DFT results

formula & space group & system & functional & remark & result & experiment \\
\hline
Al4CdO8Zn & F-43m & - & DFT (PBEsol) & - & E_form -2.6 eV/atom & - \\
Ge2Si3 & R3m & - & DFT (r2SCAN) & - & average volume per atom 21 A^3/atom & - \\
Cd3Mg2SeTe4 & I-4m2 & - & DFT (PBEsol) & without LO-TO splitting & maximum zone-center phonon frequency (no LO-TO splitting) 268 cm⁻¹ & - \\
CuPt2Zn & Fm-3m & - & r2SCAN+D3(BJ)-ATM & - & average volume per atom 14 A^3/atom & - \\
Cu3Ga2Ni & P-3m1 & - & DFT (PBEsol) & without LO-TO splitting & maximum zone-center phonon frequency (no LO-TO splitting) 272 cm⁻¹ & - \\
OsPt2 & P-3m1 & - & BEEF-vdW & - & density of electronic states g(E) within roughly 0.2 eV on either side of the Fermi level 1.191 states/eV per atom; Fermi velocity averaged over the Fermi surface 4.359 10⁵ m/s; orientationally averaged unscreened plasma frequency 7.290 eV; bare in-plane plasma frequency ω_p,ab 7.706 eV; free-carrier plasma energy in the c direction 6.376 eV; product of resistivity and electron mean free path, averaged over directions 5.277 10⁻¹⁶ Ω m² & - \\
MgGa2Se3Te & P1 & - & DFT-LDA & - & CBM effective mass 0.16 m_0 & - \\
Hf3SSe2Te3 & P3m1 & (0001)-plane biaxial strain: -4.5% & r2SCAN+D3(BJ) & - & length of lattice vector a 3.657 Å; c-axis lattice parameter 19.82 Å; density 8.019 g cm⁻³; mean NN distance 2.700 Å; smallest first-neighbour distance of tellurium 2.828 Å; distance from Te to its farthest first-shell neighbor 2.860 Å & - \\
CN5Nb6 & R32 & - & PET-OMat-S (machine-learned potential) & - & B_0 302 GPa & - \\
AlB2-type niobium diboride & - & - & r2SCAN+rVV10 & - & E_form -0.8 eV/atom & formation enthalpy = -246.9 kJ/mol (hexagonal) \\
GaRuV & I4mm & - & DFT (PBEsol) & - & density of electronic states g(E) within roughly 0.2 eV on either side of the Fermi level 0.503 states/eV per atom; Fermi velocity averaged over the Fermi surface 3.328 10⁵ m/s; Hill shear modulus 97.26 GPa; Young's modulus (Voigt–Reuss–Hill average) 253.5 GPa; C11 330.6 GPa; C12 149.3 GPa & - \\
Cd2Mg3S2Te3 & R3m & +2% biaxial strain in the (0001) plane & AM05 & without LO-TO splitting & maximum zone-center phonon frequency (no LO-TO splitting) 303 cm⁻¹ & - \\